Computed values

Compound  Space group  Theory  Result  lab value
P6 Pd1 Ru1  C2/m  DFT-r2SCAN  average volume per atom 16.5 Å^3/atom  -
Cd1 O6 Pb2 Te1  R3̄  DFT-r2SCAN  crystallographic density Dx 8.83 g/cc; energy relative to competing phases 13 meV/atom; E_coh 3.87 eV atom⁻¹  Cd1 O6 Pb2 Te1 (monoclinic): density 8.932 g/cm³ (calculated from X-ray cell)
skutterudite EuRu₄P₁₂  -  DFT-r2SCAN  net magnetization 0.40 μB per atom  saturation moment per atom 0.35 μB (filled skutterudite, single crystal, 2 K, near saturation at 0.3 T)
Li2YF5  Pmmn  DFT (LDA)  average volume per atom 11.2 Å^3/atom  -
Mo4 Nb1 Ti1  P4/mmm  DFT-r2SCAN  r2SCAN electron-phonon resistivity at 300 K in the lowest-resistivity direction 5.79 μΩ cm; resistivity ratio of the least conductive to the most conductive direction at the r2SCAN level 1.98; electrical resistivity due to phonon scattering at 77 K, calculated with Ziman's formula and the r2SCAN functional 0.75 μΩ cm; temperature coefficient of resistivity (TCR) due to electron-phonon scattering at 300 K, calculated with r2SCAN 0.383 % per K; r2SCAN Drude scattering time τ at 300 K 16.8 fs; ħω_p (r²SCAN) 6.47 eV  -
In3GaTe4  P3m1  HSE06+D3  E_form -0.37 eV atom⁻¹  -
K2 Ni3 S4  Fddd  DFT-HSE06  computed minimum vertical gap between the valence and conduction bands 2.44 eV  -
CrSi2-type WAl₂  -  DFT-r2SCAN  crystallographic density Dx 8.66 g/cc; energy relative to competing phases 162 meV/atom; E_coh 5.07 eV atom⁻¹; total density of states (TDOS) at EF 0.73 per eV per atom  -